Computed values

compound; system; functional; remark; ΔE_removal at the most favorable site found, with any ligands drawn from the surface [eV]
Si0.5Ge0.5(100)-(2×1), with one H on each dimer atom, after replacing 6.5 H per nm² by I; removal of one surface atom as SiI(g), 1.23 nm² cell; RPBE//r2SCAN+rVV10; "not checked against measurements; an upper bound; one random arrangement of the alloy"; 3.48